DFT results

DFT (r2SCAN) gives Y₁₀Si₃Sb₃ in P6̄2m a states at the Fermi level per eV per atom of its element (Y 4d) of 0.87, a states at the Fermi level per eV per atom of its element (Si 3p) of 0.083, a states at the Fermi level per eV per atom of its element (Sb 5s) of 0.006 and a states at the Fermi level per eV per atom of its element (Sb 5p) of 0.064.
r2SCAN+U gives Ag2Mn3O8 in C2/m a states at the Fermi level per eV per atom of its element (Ag 4d) of 0.48, a states at the Fermi level per eV per atom of its element (Mn 3d) of 0.073 and a states at the Fermi level per eV per atom of its element (O 2p) of 0.18.
r2SCAN+rVV10 gives BaAg₂InTe₄ in I4̄2m a states at the Fermi level per eV per atom of its element (Ag 4d) of 0.26, a states at the Fermi level per eV per atom of its element (Ba 5d) of 0.13, a states at the Fermi level per eV per atom of its element (In 5s) of 0.009, a states at the Fermi level per eV per atom of its element (In 5p) of 0.070, a states at the Fermi level per eV per atom of its element (Te 5s) of 0.014 and a states at the Fermi level per eV per atom of its element (Te 5p) of 0.61.
DFT (r2SCAN) predicts that LaPd₆Sb₄ in P6̄m2 has a states at the Fermi level per eV per atom of its element (La 5d) of 0.40, a states at the Fermi level per eV per atom of its element (La 4f) of 0.10, a states at the Fermi level per eV per atom of its element (Pd 4d) of 0.22, a states at the Fermi level per eV per atom of its element (Sb 5s) of 0.066 and a states at the Fermi level per eV per atom of its element (Sb 5p) of 0.36.
DFT (r2SCAN) predicts that Mn₂Ge in Pnma has a states at the Fermi level per eV per atom of its element (Mn 3d) of 0.64, a states at the Fermi level per eV per atom of its element (Ge 4s) of 0.019 and a states at the Fermi level per eV per atom of its element (Ge 4p) of 0.38.
DFT (r2SCAN) predicts that Ta₆NbIr in Cmmm has a states at the Fermi level per eV per atom of its element (Ta 5d) of 0.85, a states at the Fermi level per eV per atom of its element (Nb 4d) of 1.11 and a states at the Fermi level per eV per atom of its element (Ir 5d) of 0.33.
DFT (r2SCAN) gives La₂PdPt₃Zn₄ in P4̄m2 a states at the Fermi level per eV per atom of its element (La 5d) of 0.76, a states at the Fermi level per eV per atom of its element (La 4f) of 0.097, a states at the Fermi level per eV per atom of its element (Pd 4d) of 0.14, a states at the Fermi level per eV per atom of its element (Pt 5d) of 0.18 and a states at the Fermi level per eV per atom of its element (Zn 3d) of 0.009.
DFT (r2SCAN) gives La2Ru3Ga5 in Ibam a states at the Fermi level per eV per atom of its element (La 5d) of 0.54, a states at the Fermi level per eV per atom of its element (La 4f) of 0.068, a states at the Fermi level per eV per atom of its element (Ru 4d) of 0.79, a states at the Fermi level per eV per atom of its element (Ga 4s) of 0.036 and a states at the Fermi level per eV per atom of its element (Ga 4p) of 0.33.
DFT (r2SCAN) predicts that Zr₂Co in Cmcm has a states at the Fermi level per eV per atom of its element (Zr 4d) of 0.76 and a states at the Fermi level per eV per atom of its element (Co 3d) of 0.55.
r2SCAN+rVV10 predicts that RbAg2Br4 in P42/mmc has a states at the Fermi level per eV per atom of its element (Ag 4d) of 0.73 and a states at the Fermi level per eV per atom of its element (Br 4p) of 0.85.
r2SCAN+rVV10 gives Ba₆PSe₂Cl₃ in C2/m a states at the Fermi level per eV per atom of its element (Ba 5d) of 0.62, a states at the Fermi level per eV per atom of its element (P 3p) of 0.043, a states at the Fermi level per eV per atom of its element (Se 4p) of 0.029 and a states at the Fermi level per eV per atom of its element (Cl 3p) of 0.024.
DFT (r2SCAN) predicts that Pd₈Al₂S in C2/m has a states at the Fermi level per eV per atom of its element (Pd 4d) of 0.29, a states at the Fermi level per eV per atom of its element (Al 3p) of 0.33 and a states at the Fermi level per eV per atom of its element (S 3p) of 0.51.
r2SCAN+rVV10 gives EuGdAgTe₃ in P2₁/m a states at the Fermi level per eV per atom of its element (Te 5p) of 0.005.
DFT (r2SCAN) gives BaAuZnSn₂ in I4̄m2 a states at the Fermi level per eV per atom of its element (Ba 5d) of 0.34, a states at the Fermi level per eV per atom of its element (Au 5d) of 0.10, a states at the Fermi level per eV per atom of its element (Zn 3d) of 0.010, a states at the Fermi level per eV per atom of its element (Sn 5s) of 0.035 and a states at the Fermi level per eV per atom of its element (Sn 5p) of 0.45.
DFT (r2SCAN) gives HfTi₆Sn in Amm2 a states at the Fermi level per eV per atom of its element (Hf 5d) of 0.61, a states at the Fermi level per eV per atom of its element (Ti 3d) of 0.75, a states at the Fermi level per eV per atom of its element (Sn 5s) of 0.016 and a states at the Fermi level per eV per atom of its element (Sn 5p) of 0.13.
DFT (r2SCAN) predicts that Sc₃WMn₈ in P1 has a states at the Fermi level per eV per atom of its element (Sc 3d) of 0.73, a states at the Fermi level per eV per atom of its element (W 5d) of 0.98 and a states at the Fermi level per eV per atom of its element (Mn 3d) of 0.52.
r2SCAN+rVV10 predicts that K3PuZr2Te6 in C2/m has a states at the Fermi level per eV per atom of its element (Pu 6d) of 0.27, a states at the Fermi level per eV per atom of its element (Pu 5f) of 1.13, a states at the Fermi level per eV per atom of its element (Zr 4d) of 1.02, a states at the Fermi level per eV per atom of its element (Te 5s) of 0.002 and a states at the Fermi level per eV per atom of its element (Te 5p) of 0.063.
DFT (r2SCAN) predicts that V₃PtN in Pmmm has a states at the Fermi level per eV per atom of its element (V 3d) of 0.69, a states at the Fermi level per eV per atom of its element (Pt 5d) of 0.16 and a states at the Fermi level per eV per atom of its element (N 2p) of 0.061.
DFT (r2SCAN) gives ZrTiPd in Amm2 a states at the Fermi level per eV per atom of its element (Zr 4d) of 1.42, a states at the Fermi level per eV per atom of its element (Ti 3d) of 1.18 and a states at the Fermi level per eV per atom of its element (Pd 4d) of 0.29.
DFT (r2SCAN) gives RhPt in C2/m a states at the Fermi level per eV per atom of its element (Rh 4d) of 1.94 and a states at the Fermi level per eV per atom of its element (Pt 5d) of 1.23.
DFT (r2SCAN) predicts that Sr₂PtAl₇ in P4̄m2 has a states at the Fermi level per eV per atom of its element (Sr 4d) of 0.41, a states at the Fermi level per eV per atom of its element (Pt 5d) of 0.25 and a states at the Fermi level per eV per atom of its element (Al 3p) of 0.26.
DFT (r2SCAN) gives YCo5P3 in Cmcm a states at the Fermi level per eV per atom of its element (Y 4d) of 0.29, a states at the Fermi level per eV per atom of its element (Co 3d) of 0.51 and a states at the Fermi level per eV per atom of its element (P 3p) of 0.15.
DFT (r2SCAN) predicts that Zr₃Rh₂PtZn₃ in P6̄2m has a states at the Fermi level per eV per atom of its element (Zr 4d) of 1.17, a states at the Fermi level per eV per atom of its element (Rh 4d) of 0.37, a states at the Fermi level per eV per atom of its element (Pt 5d) of 0.18 and a states at the Fermi level per eV per atom of its element (Zn 3d) of 0.012.
DFT (r2SCAN) predicts that Hf₆MnBi₂ in P6̄2m has a states at the Fermi level per eV per atom of its element (Hf 5d) of 0.46, a states at the Fermi level per eV per atom of its element (Mn 3d) of 0.42, a states at the Fermi level per eV per atom of its element (Bi 6s) of 0.003 and a states at the Fermi level per eV per atom of its element (Bi 6p) of 0.040.